First-principles data

Task: estimate the r2SCAN+rVV10 + harmonic transition-state theory on rescaled r2SCAN geometries and vibrations result for P interstitial migration in RuO$_2$ (P4$_2$/mnm) (along [001], the slowest diffusion direction) (remark: not checked against measurements; run without spin, though r2SCAN would give the crystal moments; one saddle of the network is mostly a move of host atoms, with an assumed prefactor; a lower path may have been missed; most of the impurity would be trapped at vacancies, so a measured diffusivity would be lower).
Answer: log10 of the diffusivity in m²/s (100 °C) -31.0, log10 of the diffusivity in m²/s (400 °C) -20.4, log10 of the diffusivity in m²/s (800 °C) -15.5, activation energy of diffusion (Arrhenius slope at 400 °C) 1.76 eV and log10 of the diffusion prefactor D0 in m²/s (400 °C) -7.3

Q: What does HSE06-D3(BJ)//r2SCAN+rVV10 with a ωB97M-V cluster correction give for the etch step (*O)3Si(OH) + HF(g) + NH3(g) → (*O)2SiF(OH) + *OH + NH3(g) (HF breaking the Si-O back bond, with NH3 as the proton's relay) on noncrystalline SiO$_2$ with a mixed termination of Me3SiO (2.1 per nm²) and OH (2.1 per nm²) (reacting Si initially has O nearest neighbors at 1.60, 1.61, 1.62 and 1.65 Å and loses its bond to the one at 1.61 Å, 1.45 nm² cell) (remark: not checked against measurements; a proton is already shared or passed in the adsorbed state; one patch of a glass that a learned potential made; one site of one small amorphous model)?
A: The co-adsorption energy of both molecules before reaction (negative if bound) is -1.30 eV.

Task: estimate the DD-PBE0 on HSE06 geometries result for Ga-site Hf ($\mathrm{Hf_{Ga}}$) in GaP (charge 0, spin 1/2, about D2 symmetry, nucleus: Ga with 4 P at 2.35 to 2.37 Å, 3.92 Å from the atom with the most spin, mean of 4 alike) (remark: the isotropic part lacks core polarization).
Answer: isotropic ⁶⁹Ga hyperfine coupling a 232 MHz and axial ⁶⁹Ga hyperfine coupling b (A∥ = a + 2b) 4.32 MHz

Q: What does HSE06 give for Hf-site Nb neighboring Hf-site Si ($\mathrm{Nb_{Hf}}$–$\mathrm{Si_{Hf}}$) in monoclinic HfO$_2$ (P2$_1$/c) (μ$_{tot}$(q = -2) = 1 μB, μ$_{tot}$(q = -3) = 2 μB) (remark: may be a broken-symmetry spin state; the pair isn't bound at some charges; such energies were too low in their lab check)?
A: The vertical photoionization energy (electron release from charge -3) is 1.57 eV.

Task: estimate the RPBE result for Ti diffusion along the Σ5 (001) twist grain boundary in fcc Rh (remark: the same calculation in r2SCAN missed its lab check).
Answer: energy of the substitutional Ti above the most stable state of Ti there 0.00 eV and energy of the pair of substitutional Ti and a vacancy on Rh sites above the most stable state of Ti there 1.14 eV

Q: What does harmonic transition-state theory on r2SCAN+rVV10//rev-vdW-DF2 give for the elementary step SiH$_3$CH$_3$* → CH$_3$* + SiH$_3$* on the Si-terminated C54-TiSi$_2$(111) slab bearing 4.4 CH$_3$CH(CH$_3$)O species per nm² (periodic surface cell of 1.36 square nanometres) (remark: the same calculation in rev-vdW-DF2 missed its lab check on clean surfaces' barriers; the surface itself rearranges; the layer rearranges into a lower form than its reference; an adsorbed state may be short-lived; the layer has a lower arrangement that the search missed; counts from the reactant's rearranged layer; the top may be too high, as its layer is in a higher form than the reactant's; the search may have missed a lower arrangement of the layer)?
A: The log10 of the forward rate constant in s⁻¹ (200 °C) is -11.7, the log10 of the forward rate constant in s⁻¹ (300 °C) is -8.1 and the log10 of the forward rate constant in s⁻¹ (400 °C) is -5.5.

Q: What does DD-PBE0 on HSE06 geometries give for O-site Cl neighboring Zr-site Y ($\mathrm{Cl_{O}}$–$\mathrm{Y_{Zr}}$) in monoclinic ZrO$_2$ (charge +1, spin 1/2, on the O site with 3 Zr at a mean 2.09 Å, about C1 symmetry, nucleus: Cl with 2 O at 2.37 to 2.70 Å, 3 Zr at 2.47 to 3.03 Å and 1 Y at 2.74 Å, part of the defect, 2.37 Å from the atom with the most spin) (remark: this charge is never the stable one; the sign means little, as η is near 1)?
A: The quadrupole coupling eQVzz/h of ³⁵Cl is -19.7 MHz.

Q: What does HSE06 + transition-state theory with a kT/h prefactor give for a Ge dangling bond (backed by two Ge and one O) near the interface of HfO2 on Ge(001) (0.4 Å into the Ge from interface 2, the lower (001) face of Ge against HfO2, total charge 0, reaction: among the atoms of Ge-H + HF, a step that breaks Ge-H, O-Hf, Hf-O, O-H and Hf-F and forms Ge-F, Hf-O and H-H) (remark: one path at one site in one model; a more direct path may be much lower; an end point may not be fully relaxed; may include a change elsewhere in the stack; more than one step, with one saddle converged; not checked against measurements)?
A: The log10 of the zero-point-corrected reverse rate per second (at 125 °C) is 10.0 and the log10 of the zero-point-corrected reverse rate per second (at 400 °C) is 11.4.

Task: estimate the HSE06 on r2SCAN geometries result for a Ga atom (bonded to 4 O; to 5 O without the defect; 2.28 Å from the defect) at an O vacancy (charge 0; the missing O was bonded to 2 Ga and 1 Zn; nearest metals Zn at 1.6 Å, Ga at 1.7 Å, Ga at 2.3 Å, Ga at 2.8 Å and Zn at 3.7 Å) in amorphous phase of In-Ga-Zn-O with 1:2:1 cation stoichiometry (remark: such values missed their lab check; a learned potential made the glass).
Answer: quadrupole coupling C_Q of ⁷¹Ga 22.5 MHz

Task: estimate the ωB97M-V/SMD//B3LYP-D4 result for the aqueous oxidation of the Si-Ge bond of SiH2-Ge on an edge of a ten-atom cage cut from silicon and capped with H, as on a (100) face, with Si elsewhere (a cluster model of SiGe) by HO2⁻ (3 further explicit waters, etchant at 1 mol/L, multistep oxidation) (remark: this method missed its lab check).
Answer: electronic energy of the reactant complex relative to the separated reactants -27.3 kJ/mol, electronic energy of the first transition state relative to the separated reactants (Si-O forms) -34.2 kJ/mol, electronic energy of the intermediate relative to the separated reactants (adduct) -56.8 kJ/mol, electronic energy of the second transition state relative to the separated reactants (Ge-O forms, Si-Ge breaks and O-O breaks) -11.8 kJ/mol and electronic energy of the product complex relative to the separated reactants -441.3 kJ/mol

Q: What does HSE06 ΔSCF on r2SCAN geometries give for an O atom (neighbours Zn at 1.94 Å (which has 4 O), Zn at 2.01 Å (4 O), Zn at 2.06 Å (4 O), In at 2.17 Å (6 O)) in amorphous In-Ga-Zn oxide (In:Ga:Zn = 1:3:2) (defect-free, quenched sample 8) (remark: not checked against measurements; a learned potential made the glass)?
A: The core-level O 1s binding-energy shift (relative to its element's mean in the defect-free film) is -0.44 eV.

Task: estimate the HSE06 result for F on O's site next to Ti on Mg's site in MgO (Fm-3m) (charge +1, spin 1, about C4v symmetry, nucleus: O with 6 Mg at 2.09 to 2.10 Å, 4.69 Å from the atom with the most spin, mean of 4 alike).
Answer: principal ¹⁷O hyperfine value (smallest in size) -0.25 MHz, principal ¹⁷O hyperfine value (middle in size) -0.26 MHz, principal ¹⁷O hyperfine value (largest in size) -0.66 MHz and core-polarization part of the isotropic ¹⁷O hyperfine coupling 0.03 MHz

Task: estimate the DD-PBE0 on HSE06 geometries result for Sn-site Ir ($\mathrm{Ir_{Sn}}$) in tetragonal rutile SnO$_2$ (charge +2, spin 1/2, about D2h symmetry, nucleus: O with 3 Sn at 2.05 to 2.08 Å, 3.8 Å from the atom with the most spin, mean of 4 alike).
Answer: isotropic ¹⁷O hyperfine coupling a -2.74 MHz, axial ¹⁷O hyperfine coupling b (A∥ = a + 2b) -1.22 MHz, quadrupole coupling eQVzz/h of ¹⁷O 6.71 MHz and net spin on the atom (in its Voronoi cell) 0.006 electrons

Task: estimate the r2SCAN result for Si-site Mg neighboring Si-site P ($\mathrm{Mg_{Si}}$–$\mathrm{P_{Si}}$) in 4H-SiC (4H host, C1-symmetric defect of net charge +1).
Answer: bond length P-C (the shortest at the defect) 1.742 Å and net spin moment 2 μB

Q: What does HSE06 ΔSCF on r2SCAN geometries give for substitutional Ir ($\mathrm{Ir_{C}}$) in C (Fd$\bar{3}$m) (charge +1, atom: C with 4 C at 1.51 to 1.56 Å and 1 Ir at 2.59 Å, 2.6 Å from the defect) (remark: such values missed their lab check; one k-point can split like atoms by about 0.3 eV)?
A: The core-level C 1s binding-energy shift (relative to the perfect crystal) is 0.86 eV.

Task: estimate the PBEsol result for a kink in the step along [1-11] on the (110) surface of RuAl (Pm-3m) (unreconstructed, from the vicinal (6 5 -2) surface with kinks 8.6 Å apart and terraces 8.0 Å wide, the sort of kink that has 0.5 more Al atoms than the crystal and its terraces would have, for the Al atom with 12 neighbours within 3.09 Å).
Answer: outward displacement from the bulk site (normal to the vicinal surface) 0.01 Å and mean change in its bond lengths from the bulk -0.4 %

Q: What does r2SCAN+rVV10 give for (Lu + Ta)-doped rutile TiO$_2$ (16-f.u. cell, Ti sites substituted with 1 Lu and 1 Ta) (lowest-energy config. found, stress = 0, SG Cm, ideal rutile axes, a ≤ b) (remark: this method missed its lab check; the rutile cell can't hold a distortion that may lower it; functionals disagree on how polar it is; the cell is polar, so this may be a frozen ferroelectric's response; undoped rutile TiO2 comes out much too soft)?
A: The soft-mode frequency along a is 32 cm-1, the soft-mode frequency along b is 32 cm-1, the soft-mode frequency along c is 60 cm-1, the soft-mode share of the ionic permittivity along a is 0.40, the soft-mode share of the ionic permittivity along b is 0.40 and the soft-mode share of the ionic permittivity along c is 0.47.

Q: What does HSE06 on r2SCAN geometries give for an O atom (bonded to 3 In and 1 Zn; 3.44 Å from the defect) at interstitial H (charge +1; as a hydroxyl; nearest metals In at 2.6 Å, In at 2.7 Å, In at 2.8 Å, In at 2.9 Å and In at 3.0 Å) in a-InZnO (In:Zn = 5:1) (remark: such values missed their lab check; a learned potential made the glass)?
A: The quadrupole coupling C_Q of ¹⁷O is 3.08 MHz.

Q: What does r2SCAN+rVV10 give for an O atom (in N2O; bonded to N, and to Si of the surface) of reacted N2O (turned into CH3N2O (with CH3 from the slab, on Si)) on Si(111) slab with every first-layer Si terminated by a single CH$_3$ (surface coverage 0.87 nm⁻²) (remark: other products may be lower)?
A: The bond length O-N is 1.44 Å, the bond length O-Si (to the surface) is 1.72 Å and the height above the adsorbate-free surface's top heavy atom is -0.3 Å.

Task: estimate the r2SCAN+rVV10 result for the reaction HF(g) → HF(surface, split or whole) on HF-covered fluorinated anatase TiO$_2$(001) (4.7 terminal F and 6.2 adsorbed HF per nm²) (in-plane supercell area: 1.28 nm2) (remark: not checked against measurements; a rebuilt layer, which a real surface needn't reach).
Answer: mean reaction energy (from zero up to this coverage) -1.26 eV and mean reaction energy (from 4.7 per nm² up to this coverage) -1.15 eV

Q: What does r2SCAN give for an O atom (bonded to 2 In and 1 Zn; 2.40 Å from the defect) at an O vacancy holding one H (charge -1; as H on metal; the missing O was bonded to 2 In and 2 Zn; nearest metals Zn at 1.7 Å, In at 1.9 Å, Zn at 2.2 Å, In at 2.4 Å and Zn at 3.3 Å) in amorphous phase of In-Ga-Zn-O with 3:1:1 cation stoichiometry (remark: such values missed their lab check; a learned potential made the glass; it may ionize in a larger cell; metals trap two of the electrons, and in HSE06 such forms are almost never as stable as charge +1)?
A: The quadrupole coupling C_Q of ¹⁷O is 5.17 MHz and the field-gradient asymmetry η is 0.20.

Task: estimate the r2SCAN+rVV10//rev-vdW-DF2 result for the reaction Ni(iPr-dad)2* + O* → Ni(CH3CH(CH3)NCHCHNC(CH3)CH3)(iPr-dad)* + OH* on Ni(111) (iPr-dad: 1,4-diisopropyl-1,4-diazabutadiene) (remark: the same calculation in rev-vdW-DF2 missed its lab check; its magnetic state may differ from rev-vdW-DF2's).
Answer: activation barrier from the separately adsorbed reactants 0.95 eV

Q: What does HSE06 give for C on Al's site next to Hf on Al's site in α-Al2O3 (R-3c) (charge +1, spin 1/2, about C3 symmetry, nucleus: O with 1 C at 1.39 Å and 3 Al at 1.96 to 2.21 Å, 1.39 Å from the atom with the most spin, mean of 3 alike) (remark: this charge is never the stable one)?
A: The principal ¹⁷O hyperfine value (smallest in size) is -22.1 MHz, the principal ¹⁷O hyperfine value (middle in size) is -24.5 MHz, the principal ¹⁷O hyperfine value (largest in size) is -61.3 MHz and the core-polarization part of the isotropic ¹⁷O hyperfine coupling is 7.18 MHz.

Q: What does PBEsol ΔSCF on HSE06 geometries give for a Si atom (bonded to 3 O at 1.61 to 1.66 Å and 1 Si at 2.27 Å; 2.6 Å from the defect's centre; 1.6 Å into the amorphous SiO2 from the interface) at an O vacancy (charge 0; 0.6 Å into the amorphous SiO2 from the interface) in a stack of Hf$_{0.5}$Zr$_{0.5}$O$_2$ (orthorhombic, (100) orientation) on SiO$_2$ (amorphous) (remark: atoms' shifts narrowly missed their lab check; one small model of the interface; the alloy is an ordered stand-in; includes a wider rearrangement of the stack; the frozen core made Si's shifts 12% too large in test molecules)?
A: The core-level Si 2p binding-energy shift (relative to the mean line inside the amorphous SiO2 without the defect) is -1.35 eV, the initial-state part of the Si 2p shift (relative to the mean line inside the amorphous SiO2 without the defect) is -0.60 eV and the final-state (screening) part of the Si 2p shift (relative to the mean line inside the amorphous SiO2 without the defect) is -0.75 eV.

Q: What does PBEsol ΔSCF on r2SCAN+rVV10 geometries give for a C atom (bonded to 3 H and N; one of 8 alike) of intact adsorbed Ti(NMe2)4 on bare Mo(110) surface (surface coverage 0.89 nm⁻²) (remark: not checked against measurements; the hole is probably overscreened in this small cell; a charge-transfer final state, so the main line may lie higher)?
A: The core-level C 1s binding-energy shift (relative to C bonded to 3 H and N in gaseous Ti(NMe2)4, a mean over 8 such atoms, after adding the adsorbate-free surface's work function) is 0.12 eV.

Task: estimate the one-shot HSE06 on r2SCAN+rVV10 orbitals and geometries result for the 6-cation-layer unsupported (101) slab of anatase TiO$_2$ (space group I41/amd) (2×1, no adsorbates, 2 Lu_Ti + 1 V_O / 39 Å², dopants mid-film) (remark: not checked against measurements; one-shot gaps come out too wide in this compound; the k-mesh can miss a band edge; 4f levels left out).
Answer: electron affinity (face with the higher vacuum level) 4.36 eV, electron affinity (face with the lower vacuum level) 3.87 eV and calculated band gap (counting any surface states) 4.06 eV

Task: estimate the r2SCAN+rVV10 result for GaSe monolayer, free-standing, with one top-side Se point vacancy and one Cd atom (at the saddle point for penetration through the sheet).
Answer: height above the sheet's mid-plane -5.27 Å, Bader charge of Cd 0.04 e, Hirshfeld moment of Cd 0.00 μB, net spin moment 0.0 μB, shortest Cd-Se distance 3.59 Å and deformation energy of the sheet 1.54 eV

Task: estimate the optB88-vdW//rev-vdW-DF2 result for the reaction 2 Ni(acac)2(g) + 7 AlH3(N(CH3)3)(g) → Ni2Al3(s) + 4 AlH2(acac)(g) + 7 N(CH3)3(g) + 13/2 H2(g) (acac: acetylacetonate) (remark: this method missed its lab check, putting depositions too far uphill).
Answer: electronic reaction energy -7.66 eV, reaction free energy with each gas at 1 bar (200 °C) -13.37 eV, reaction free energy with each gas at 1 bar (300 °C) -14.45 eV and reaction free energy with each gas at 1 bar (400 °C) -15.55 eV

Task: estimate the r2SCAN on HSE06 geometries result for N on O's site next to N on O's site in hexagonal La2O3 (P-3m1) (charge -1, spin 1/2, on the O site with 6 La at a mean 2.73 Å and the O site with 4 La at a mean 2.39 Å, about Cs symmetry, nucleus: La with 6 O at 2.35 to 2.74 Å and 1 N at 2.74 Å, 2.74 Å from the atom with the most spin, mean of 2 alike) (remark: this charge is never the stable one; the isotropic part lacks core polarization).
Answer: isotropic ¹³⁹La hyperfine coupling a 27.2 MHz and axial ¹³⁹La hyperfine coupling b (A∥ = a + 2b) 14.6 MHz

Q: What does ωB97M-V/SMD//B3LYP-D4 give for the aqueous cleavage of the Zn-O bond of Zn(OH)(H2O)2-OZn(OH)(H2O)2 (a cluster model of an oxide of In, Ga, Zn or Sn, such as IGZO or ITO) by HF2⁻ with NH4⁺ (1 M preassembled etchant plus 3 more explicit water molecules, initial binding of the incoming ligand at the metal, not the lowest channel identified) (remark: this method missed its lab check; the metal has fewer neighbors than in many solids, so may react far more easily than its film; the metal may hold too few waters; ωB97M-V's barriers on metals are below measured ones; forms with a further bridge, which can be much lower, were left out)?
A: The Gibbs energy barrier at 25 °C (largest rise from the reactants or any minimum reached first) is 70.4 kJ/mol.

Q: What does ωB97X-D3(BJ) give for an intermediate of the gas-phase oxidative addition TaHCp2 + GeH4 → TaH2(GeH3)Cp2 (triplet, with both the old and the new bonds)?
A: The Ge-H distance (bond that the reaction breaks) is 1.78 Å, the Ge-H Mayer bond order (bond that the reaction breaks) is 0.38, the Ta-Ge distance (bond that the reaction forms) is 2.71 Å, the Ta-Ge Mayer bond order (bond that the reaction forms) is 0.72, the Ta-H distance (bond that the reaction forms) is 1.83 Å and the Ta-H Mayer bond order (bond that the reaction forms) is 0.53.

Task: estimate the r2SCAN+rVV10 result for the reaction InMe3 → InMe2* + Me* (dissociative adsorption) on bare Ge(100), with buckled dimers (p(2×2)) (1.28 nm² cell) (remark: not checked against measurements).
Answer: reaction energy (from the separated reactants to the product) -2.38 eV and reaction energy (from the separated reactants to the product, at the best site found) -2.52 eV